DFT results

- In2GaVO6 (space group R3): r2SCAN+U E(VB) − E(VB−1) in the spin channel of the valence-band maximum 0.07 eV
- monoclinic francium potassium chloride (FrK5Cl6) (space group C2/m): r2SCAN+rVV10 NN K–Cl separation 3.01 Å, NN Fr–Cl separation 3.39 Å
- Rb2PuO2F4 (space group C2/m): r2SCAN magnetization 0.15 T
- MgVIr2 (space group P4/mmm): r2SCAN V 3d orbital occupancy per atom 3.8, centroid of the occupied V 3d PDOS (EF = 0) -2.83 eV, Ir 5d orbital occupancy per atom 8.2, centroid of the occupied Ir 5d PDOS (EF = 0) -3.18 eV